First-principles data

RbCr2F6 in P2/m
functional: r²SCAN+U
remark: the magnetic order is undecided
largest atomic moment: 3.09 μB
magnetisation: 0.63 T
size of the spin polarisation at Fermi level: 100 %

needle-like strontium hafnium selenide in Pnma
functional: DFT-PBE
density: 6.37 g/cm³
energy above competing phases: 31 meV/atom
cohesive energy: 4.78 eV/atom